Computed values

Calculations on Si-site Ca in Si$_{2}$CN$_{4}$ [Aea2] with DFT-HSE06 yield a distance from the Ca atom to its nearest neighbour, N (charge -1) of 2.26 Å, a displacement of the Ca atom from the lattice site (charge -1) of 1.07 Å, a distance from the Ca atom to its nearest neighbour, N (charge -2) of 2.25 Å and a displacement of the Ca atom from the lattice site (charge -2) of 0.82 Å.